Simulation summary

magnesium beryllium sulfide MgBeS₂ (space group #122), Be-on-Mg antisite defect; r2SCAN with HSE06 band edges; ε(+/0) − Ev: 0.23 eV; Ec − ε(+/0): 3.95 eV
yavapaiite-type BaGe(PO₄)₂ (space group #12), C substitutional on O, Wyckoff position 8j (0.02, 0.25, 0.32); HSE06 (remark: further charges may be stable); ε(4+/2+) − Ev: 1.34 eV; Ec − ε(4+/2+): 5.20 eV; ε(2+/0) − Ev: 2.97 eV; Ec − ε(2+/0): 3.57 eV; ε(0/-) − Ev: 3.57 eV; Ec − ε(0/-): 2.97 eV
B-tantala, Mo at an interstitial site; HSE06; ε(+/0) − Ev: 3.70 eV; Ec − ε(+/0): 1.00 eV
silver copper gallium selenide AgCuGa₂Se₄ (space group #82), Sr substitutional on Ag; DD-RSH-CAM; ε(+/0) − Ev: 1.81 eV; Ec − ε(+/0): 0.01 eV
AgCuZnSiTe₄ (space group #82), Ag vacancy; r2SCAN+rVV10 with HSE06 band edges; ε(0/-) − Ev: 0.04 eV; Ec − ε(0/-): 0.94 eV
Mg₃Si₆P₈ (space group #212), Si vacancy; HSE06 (remark: further charges may be stable); ε(2+/+) − Ev: 0.35 eV; Ec − ε(2+/+): 2.34 eV; ε(+/0) − Ev: 0.76 eV; Ec − ε(+/0): 1.93 eV; ε(0/2-) − Ev: 2.09 eV; Ec − ε(0/2-): 0.60 eV
Al4GeO8 (space group C2/m), Mg on Al's site, site 4i at 0.24 0 0.64; HSE06 (remark: further charges may be stable); ε(0/-) − Ev: 0.92 eV; Ec − ε(0/-): 5.03 eV
gallium aluminum antimonide Ga₃AlSb₄ (space group #215), Sb-on-Al antisite defect; HSE06; ε(2+/+) − Ev: 0.55 eV; Ec − ε(2+/+): 0.51 eV; ε(+/0) − Ev: 0.87 eV; Ec − ε(+/0): 0.19 eV
monoclinic zirconium dioxide (space group #14), C substitutional on O paired with a Mg substitutional on Zr; PBE0; ε(4+/2+) − Ev: 2.96 eV; ε(2+/0) − Ev: 3.95 eV; ε(0/2-) − Ev: 4.03 eV; ε(2-/4-) − Ev: 4.12 eV
Sc4SeS5 (space group C2/m), F on Se's site; HSE06; ε(+/0) − Ev: 0.97 eV; Ec − ε(+/0): 0.02 eV
spinel ZnIn2O4 (space group Fd-3m), Sn on In's site; r2SCAN with HSE06 band edges (remark: Its formation energy is below zero at every Fermi level, so either the crystal takes up this defect in bulk, or a competing phase that would limit it isn't listed); ε(+/0) − Ev: 2.92 eV; Ec − ε(+/0): 0.03 eV
lithium tungsten oxide Li₄WO₅ (space group #2), O interstitial; r2SCAN with HSE06 band edges (remark: further charges may be stable); ε(0/2-) − Ev: 3.86 eV; Ec − ε(0/2-): 1.20 eV